Simulation summary

With r2SCAN+rVV10, we obtain for Ba-doped SrTiO3 perovskite (4 Ba replacing Sr per 8 f.u.) (one quasi-random cell, (001) film clamped to the lattice of SrVO3, space group P42mc, pseudocubic axes a ≤ b) (remark: not checked against measurements; for one orientation of the dopants; omits the quantum motion that keeps real SrTiO3 non-polar; includes local shifts around the defects) a mean polar displacement of Ti along a of 0.000 Å, a mean polar displacement of Ti along b of 0.000 Å and a mean polar displacement of Ti along c of 0.254 Å.
Calculations on the decomposition of surface-bound CH3C(CH3)O to surface-bound CH3C(CH2)O and hydrogen adatom on Ru(0001) with rev-vdW-DF2 (remark: not checked against measurements) yield a reaction energy (each species adsorbed separately) of -0.62 eV.
With rev-vdW-DF2, we obtain for atomic Cl on I-precovered Rh(111) (6.0 I/nm²) (1.01 nm² cell) a net Bader charge on the adsorbate of -0.48 e, a work function change on adsorption of 0.19 eV and a highest harmonic wavenumber of the adsorbate of 252 cm-1.
Calculations on the Au impurity on the (111) surface of Ni (Fm-3m, no. 225) (unreconstructed, with the B step (close-packed, with a triangular microfacet), on the vicinal (332) surface with terraces 11.3 Å wide, one Au per 7.3 Å of step, with Au as an adatom on the terrace, in an fcc hollow) with PBEsol (remark: converged only to about 0.04 eV) yield a change in the work function from the clean surface's of -0.29 eV.
With HSE06, we obtain for tetragonal (P42/nmc) ZrO2 co-doped with 6.25 at.% Ca and 6.25 at.% W (cation basis) (stress-free, one quasi-random Zr28Ca2W2O64 cell) (remark: not checked against measurements; the tetragonal cell is distorted, and is tetragonal only on average) a shortest edge of the pseudocubic cell of 5.093 Å, a middle edge of the pseudocubic cell of 5.097 Å and a longest edge of the pseudocubic cell of 5.260 Å.
Calculations on Ge-Si bond breaking by OH⁻(aq) in SiGe modeled as a GeH(SiH3)F-SiH3 cluster (3 further explicit waters, etchant at 1 mol/L, associative path) with LC-ωPBE-D3(BJ)/SMD//B3LYP-D4 (remark: this method missed its lab check; in ωB97M-V/SMD it lies below a neighboring minimum, so is no barrier from that side) yield a Gibbs energy of the first transition state relative to the separated reactants (Ge-O forms and 2 H transfers, 25 °C) of 33.1 kJ/mol.
With r2SCAN, we obtain for a Ga atom (bonded to 4 O; 2.05 Å from the defect) at an O vacancy (charge +2; the missing O was bonded to 2 Ga and 2 Zn; nearest metals Ga at 2.1 Å, Zn at 2.4 Å, Zn at 2.8 Å, Ga at 3.0 Å and Zn at 3.4 Å) in amorphous Ga-Zn oxide (Ga:Zn = 1:2) (remark: not checked against measurements; a learned potential made the glass; includes a lasting rearrangement of the glass; without the cell's charged background, about 0.2 eV higher per unit of positive charge; with the core hole its sign may differ) an initial-state Ga 1s binding-energy shift (relative to its element's mean in the defect-free film) of 0.70 eV and an initial-state Ga 1s binding-energy shift (relative to the same atom without the defect) of 0.11 eV.
With harmonic transition-state theory on rev-vdW-DF2, we obtain for O2* dissociation into 2 O* on the N/Ti-terminated TiN(100) surface (remark: this method missed its lab check on barriers; no saddle was found on the path) a log10 of the forward rate constant in s⁻¹ (200 °C) of 13.0, a log10 of the forward rate constant in s⁻¹ (300 °C) of 13.1, a log10 of the forward rate constant in s⁻¹ (400 °C) of 13.1, a log10 of the backward rate constant in s⁻¹ (300 °C, per site at unit coverages) of -14.3 and a log10 of the reaction probability per collision from the gas (300 °C) of 0.0.
Calculations on N-adsorbed Ge(100) (θ = 6.3 N/nm², clean starting surface: p(2×2), buckled dimers) (1.28 nm² cell) with r2SCAN+rVV10 (remark: a rebuilt layer, which a real surface needn't reach; this method missed its lab check on level shifts) yield a shift of the vacuum level from the unmodified surface (against the potential deep in the slab) of -0.10 eV.
Calculations on gaseous CdCl2 (name: cadmium dichloride) with ωB97M-V//ωB97X-D3(BJ) yield a Cl 3p share of the orbital emptied by vertical ionization of 97 % and a root-mean-square radius of the orbital emptied by vertical ionization of 2.5 Å.
Calculations on an N atom (bonded to H and 2 C) of gaseous N,N'-dimethylacetamidine (HMe-amd) (isolated molecule) with HSE06 ΔSCF on r2SCAN+rVV10 geometries yield a core-level N 1s binding energy (from the vacuum level, calibrated to one measured line) of 405.13 eV and a core-level N 1s binding-energy shift (relative to N bonded to 3 H in gaseous NH3) of -0.39 eV.
Calculations on an isolated Li⁰–Mn⁰ atom pair (lowest electronic state found, relative to the separate atoms) with scalar-relativistic ωB97M-V (remark: not checked against measurements) yield an interaction energy (0.3 Å apart) of 704.2 eV, an interaction energy (0.35 Å apart) of 478.0 eV, an interaction energy (0.4 Å apart) of 336.4 eV, an interaction energy (0.45 Å apart) of 244.8 eV, an interaction energy (0.5 Å apart) of 183.2 eV and an interaction energy (0.6 Å apart) of 108.5 eV.
Calculations on a surface Al atom (bonded to 3 O, and to C of the adsorbate; 0.4 Å above the adsorbate-free surface's top heavy atom) beside intact adsorbed ZnEt2 on bare, unpassivated (0001) surface of the α polymorph of Al2O3 (coverage 0.73 per nm²) with r2SCAN ΔSCF on r2SCAN+rVV10 geometries (remark: its lab check passed, but had no case like this; its calibration, in a metal, may not carry over; at best metastable, as a reacted form is lower) yield a core-level Al 2p3/2 binding energy (from the vacuum level of the adsorbate-free surface, calibrated to one measured line) of 78.59 eV.
With transition-state theory on r2SCAN+rVV10, we obtain for the reaction O-H* + Ru(cymene)(chd) → O-Ru(chd)(cymene·H)* (Ru(cymene)(chd) = (1,3-cyclohexadiene)(p-cymene)ruthenium) at a full inhibitor layer of bis(dimethylamino)dimethylsilane (bound by SiMe2(NMe2)2 + H* → SiC4H12N* + C2H7N; 2.1 per nm²), less one molecule per cell, on non-crystalline SiO2 with 4.1 surface OH groups per square nanometer (1.45 nm² cell, gas at 10 Pa) (remark: not checked against measurements; one patch of a glass that a learned potential made; the reference layer relaxed to a lower form; the slab has a lower form; with estimated vibrations) a log10 of the prefactor of the reaction from the adsorbed state in s⁻¹ (250 °C) of 12.2 and a log10 of the rate constant of the reaction from the adsorbed state in s⁻¹ (250 °C) of -5.8.
With HSE06 ΔSCF on r2SCAN+rVV10 geometries, we obtain for a C atom (bonded to H and 2 C; C-C 1.39 to 1.40 Å; one of 2 alike) of gaseous benzenethiol (PhSH) (isolated molecule) a core-level C 1s binding energy (from the vacuum level, calibrated to one measured line) of 290.30 eV and a core-level C 1s binding-energy shift (relative to C bonded to 4 H in gaseous CH4) of -0.54 eV.
Calculations on SiH4 adsorbed at the bare (100) facet of ZrN (coverage 0.73 per nm², intact) with r2SCAN+rVV10 (remark: this method missed its lab check; the program warned about an electronic state) yield an adsorption energy (negative if bound) of -1.25 eV.
Calculations on Mg migration by the vacancy mechanism in Cu (Fm-3m) (path: the lowest for long-range travel, on Cu's site, paired with a vacancy of Cu) with PBEsol (remark: this method missed its lab check) yield a lowest principal value of the saddle's elastic dipole less the ground state's orientation average (positive if it expands the crystal) of -1.6 eV, a middle principal value of the saddle's elastic dipole less the ground state's orientation average (positive if it expands the crystal) of 0.3 eV and a highest principal value of the saddle's elastic dipole less the ground state's orientation average (positive if it expands the crystal) of 6.0 eV.
Calculations on the reaction TaCl5* + H* → TaCl4* + HCl* on Si-terminated TaSi2(10-12) with RPBE//rev-vdW-DF2 (remark: this method puts whole depositions too far uphill) yield a reaction energy (each species adsorbed separately) of 0.71 eV.
Calculations on the gas-phase dissociative ionization e⁻ + BMe(NEtMe) → B(NEtMe) + CH3⁺ + 2 e⁻ with CCSD(T)//ωB97X-D3(BJ) (remark: not checked against measurements) yield a thermochemical threshold energy at 0 K of 12.62 eV.
Calculations on polar orthorhombic (Pca21) ZrO2 with Al on 6.25% of the cation sites and compensating vacancies on 1.56% of the O sites ((111) film at +1% biaxial strain, one quasi-random Zr30Al2O63 cell, single domain, axis 1 the long one and 3 along the polarization as counted from fluorite) with LDA (remark: not checked against measurements) yield an elastic constant C11 of 315 GPa, an elastic constant C22 of 377 GPa, an elastic constant C33 of 384 GPa, an elastic constant C23 of 132 GPa, an elastic constant C13 of 103 GPa and an elastic constant C12 of 129 GPa.
With r2SCAN+rVV10, we obtain for the reaction GaMe3 → C3H8Ga* + H* (by C-H scission; GaMe3 = trimethylgallium) at a full inhibitor layer of butanethiol (bound by BuSH → C4H9S* + ½ H2; 5.9 per nm²) on bare molybdenum(110) (1.54 nm² cell) (remark: an unconfirmed saddle) a reacting C-H distance at the transition state of 1.33 Å, a reacting H-Mo distance at the transition state of 1.88 Å and a reacting C-Mo distance at the transition state of 2.70 Å.
With HSE06 on r2SCAN+rVV10 geometries, we obtain for an unsupported 6-cation-layer (101) slab cleaved from ferroelectric o-HfO2 (Pca21) (polar axis c, with 1 × (OH⁻ added on the positive face and H⁺ added on the negative face) per 36 Å² cell) (remark: not checked against measurements) a surface energy (mean of both faces, relative to the crystal and free H2O at 0 K) of 1.25 J/m2, an energy relative to the bulk monoclinic (P21/c) phase and free H2O at 0 K of 545.2 meV per cation, an energy of the crystal that it was cut from relative to the bulk monoclinic (P21/c) phase of 72.4 meV per cation and an energy change from the bare film (per pair of charges put on the faces, taking up H2O, negative if favorable) of -3.076 eV.
With rev-vdW-DF2, we obtain for SiH3Cl on a distorted clean cubic TaN(100) surface (coverage 0.65 per nm², reacted: split into SiH2 (on N and Ta), H (on Ta) and Cl (on Ta), 1 Si-H and 1 Si-Cl bonds opened) (remark: the same calculation in r2SCAN+rVV10 missed its lab check; the thin slab distorts; the surface is metastable, as it has a lower form; other products may be lower) a reactive adsorption energy from the gas (negative if exothermic) of -2.26 eV.
With r2SCAN-D4//ωB97X-D3(BJ), we obtain for the gas-phase dissociative electron attachment e⁻ + Ir(C5Me5)(C2H4)2 → Ir(C2H4)2⁻ + C5Me5 (remark: not checked against measurements) a thermochemical threshold energy at 0 K of 2.80 eV.
With r2SCAN+rVV10, we obtain for monolayer Ga2Se3 in the α-In2Se3 structure (at +2% biaxial strain, relaxed from a polar start, fourfold metal below and sixfold above) (remark: not checked against measurements; another form is lower than the polar one) a shortest Ga-Se distance (Ga with 4 neighbors) of 2.33 Å, a longest Ga-Se distance (Ga with 4 neighbors) of 2.48 Å, a shortest Ga-Se distance (Ga with 6 neighbors) of 2.53 Å and a longest Ga-Se distance (Ga with 6 neighbors) of 2.73 Å.
Calculations on the conversion of [Ni(H2O)6]²⁺ to the neutral complex [Ni(C4H2O4)(H2O)5] in aqueous solution by uptake of C4H2O4²⁻ and loss of H2O (ligand, in any protonation state: maleate) with LC-ωPBE-D3(BJ)/SMD//B3LYP-D4 with no outer waters (remark: the same calculation in ωB97M-V/SMD missed its lab check; the method's mean absolute error on like measurements is 8.8 log units) yield a log10 of the binding constant at 25 °C of 12.0.
Calculations on randomly located oxygen interstitial defects (O_i) in TiSi2 (Fddd, no. 70) (2.9 per 100 lattice sites) with r2SCAN on PBEsol geometries (remark: the interstitials may not be on their most stable site) yield a density of states at the Fermi level of 0.32 states/(eV atom).
Calculations on an In atom (bonded to 5 O; 3.28 Å from the defect) at interstitial H (charge -1; as H on metal; nearest metals In at 1.8 Å, Ga at 2.2 Å, Zn at 2.3 Å, In at 3.1 Å and In at 3.3 Å) in amorphous In-Ga-Zn oxide (In:Ga:Zn = 3:1:2) with r2SCAN (remark: such values missed their lab check, which had only other elements; a learned potential made the glass; usually not the lowest form at this charge; the sign means little, as η is near 1) yield a quadrupole coupling C_Q of ¹¹⁵In of -160 MHz and a field-gradient asymmetry η of 0.93.
Calculations on an O atom (bonded to 2 Ga and 1 Zn; 2.41 Å from the defect) at an O vacancy (charge +2; the missing O was bonded to 2 Ga and 1 Zn; nearest metals Ga at 1.9 Å, Ga at 2.0 Å, Zn at 2.7 Å, Zn at 2.8 Å and Zn at 3.2 Å) in amorphous InGaZnO4 (cooled at 3 K/ps) with LAK on r2SCAN geometries (remark: such values missed their lab check; a learned potential made the glass) yield a quadrupole coupling C_Q of ¹⁷O of 5.70 MHz.
With rev-vdW-DF2//r2SCAN+rVV10, we obtain for dimethylbis(methylcyclopentadienyl)hafnium adsorbed on hydroxylated m-ZrO2(-111) with 4.5 bridging OH/nm² (1.33 nm² cell) (remark: not checked against measurements) a molecular adsorption energy (negative if bound) of -0.92 eV.
With ωB97X-D3(BJ), we obtain for gaseous SnCl2(OH)2 (name: dichlorodihydroxotin) a zero-point energy of 0.790 eV, a lowest harmonic wavenumber of 86 cm-1 and a highest harmonic wavenumber of 3886 cm-1.
With rev-vdW-DF2 with HSE06 band edges, we obtain for a La atom occupying a Si lattice site in alpha-Si3N4 (P31c, no. 159) (on the 6c site with 4 N neighbours at a mean 1.74 Å, with the pure elements as reservoirs) (remark: not converged with the cell's size; not checked against measurements) a formation energy with Fermi level in mid gap of 2.59 eV and a most stable charge with Fermi level in mid gap of -1 e.